| Compound | Space group | Method | Result |
|---|---|---|---|
| Ti4Ga5Sn | P4/m, no. 83 | AM05 | electronic density of states near the Fermi level (within about 0.4 eV) 0.558 states/eV per atom |
| Sr3Bi2Se6 | R-3m, no. 166 | r2SCAN+D3(BJ) | cell length a 4.295 angstrom; lattice parameter c 61.40 angstrom |